Simulation summary

Within r²SCAN, Pt$_{2}$Y$_{4}$Zn (R-3m) is found to have a Drude plasma frequency of 3.49 eV, a Fermi-surface rms average of v$_{F}$ of 4.63 ×10⁵ m/s, a product of resistivity and mean free path of 19.5 ×10⁻¹⁶ Ω m², a lowest free-carrier plasma energy of 3.41 eV, a maximum plasma energy ħω_p of 3.63 eV and an electrical resistivity times electron mean free path (ρ·λ) for transport along the best axis of 18.0 ×10⁻¹⁶ Ω m².
Within r²SCAN, AlMg$_{3}$Pd$_{6}$ (P2$_{1}$/m) is found to have a Pd 4d partial density of states at the Fermi level per eV per Pd atom of 0.19 and an Al 3p partial density of states at the Fermi level per eV per Al atom of 0.44.
HgHF3 (P21/c) was studied in r²SCAN, where its average net Bader charge per Hg atom equals 1.39 e, its average net Bader charge per H atom equals 0.74 e and its average net Bader charge per F atom equals -0.71 e.
Within r²SCAN, Ag$_{4}$BaMg$_{4}$ (I4/m) is found to have a width of the hyperbolic frequency range of 0.00 eV and an average interband ε₂ between 800 and 2500 nm of 34.